Computed values

compound  space group  case  theory  result
B2 CuSc  Pm-3m, No. 221  -  WC  DOS near E_F (about ±0.2 eV) 0.655 states/eV per atom; Fermi-surface average of v_F 4.993 10⁵ m/s
hexagonal Pd4PtGe  P-6m2, No. 187  same cell size and shape as Co4PtGe  r²SCAN  DOS near E_F (about ±0.2 eV) 0.511 states/eV per atom